Computed values

With rev-vdW-DF2//r2SCAN+rVV10, we obtain for the reaction SiH2(NEt2)2 → C8H21N2Si* + H* (by C-H scission; SiH2(NEt2)2 = bis(diethylamino)silane) at a full inhibitor layer of (dimethylamino)trimethylsilane (bound by SiMe3(NMe2) → SiC5H14N* + ½ H2; 1.9 per nm²) on clean (0001) facet of Ru (1.57 nm² of surface per supercell) (remark: not checked against measurements; the inhibitors move aside, over an unknown barrier) a reaction energy (from the separated reactants to the adsorbed products) of -0.21 eV.
With r2SCAN+rVV10, we obtain for the reaction Si-H* + HfCl4 → Si-HfCl3* + HCl on 4H-SiC(0001) with 1 ML of H (one atop each surface Si) (0.98 nm² of surface per supercell) (remark: on the hexagonally stacked one of this polytype's two terraces) a length of the new Hf-Si bond in the product of 2.88 Å.
With B2GP-PLYP-D3(BJ)//ωB97X-D3(BJ), we obtain for the gas-phase dipolar dissociation e⁻ + LuO → Lu⁺ + O⁻ + e⁻ (remark: not checked against measurements) a thermochemical threshold energy at 0 K of 10.63 eV.
With ωB97M-V//ωB97X-D3(BJ), we obtain for the gas-phase dissociative ionization e⁻ + Cu(CNMe) → Cu⁺ + CNMe + 2 e⁻ (CNMe: methyl isocyanide) (remark: not checked against measurements) a thermochemical threshold energy at 0 K of 8.35 eV.
With a collision-limit estimate on CCSD(T)//PBE0-D3(BJ) with Lindemann falloff, we obtain for the gas-phase reaction CH3N(CH3)CH2CH2NCH2 → CH3N(CH3)CH2CH2 + CH2N (remark: not checked against measurements) a log10 of an upper bound on the rate constant in s⁻¹ (300 °C, in 100 Pa of N2) of -7.6.
With transition-state theory on rev-vdW-DF2//r2SCAN+rVV10, we obtain for bis(ethylcyclopentadienyl)ruthenium adsorbed on a full inhibitor layer of acetic acid (bound by AcOH + OH* → C2H3O2* + H2O; 3.4 per nm²), less one molecule per cell, on OH-terminated a-WO3 (4.1 OH/nm²) as a model for tungsten native oxide (1.46 nm² of surface per supercell) (remark: not checked against measurements; its electronic state is in doubt; one patch of a glass that a learned potential made; with estimated vibrations) a Arrhenius activation energy of molecular desorption (250 °C) of 0.77 eV, a log10 of the rate constant of molecular desorption in s⁻¹ (150 °C) of 9.1, a log10 of the rate constant of molecular desorption in s⁻¹ (250 °C) of 10.8 and a log10 of the rate constant of molecular desorption in s⁻¹ (350 °C) of 12.0.
Calculations on vanadium on the In site in cubic indium phosphide in F-43m with HSE (remark: this method missed its lab check) yield an only stable charge of 0.00 e.
Calculations on Mo on Ag's site at the intrinsic stacking fault on (111) in Ag in Fm-3m with r²SCAN yield a Bader charge of Mo (on the site nearest the fault plane) of 0.64 e, a distance from Mo to its nearest atom (on the site nearest the fault plane) of 2.911 Å, a Bader charge of Mo (far from the fault) of 0.64 e, a distance from Mo to its nearest atom (far from the fault) of 2.91 Å and a relaxation volume (far from the fault) of 1.6 Å³.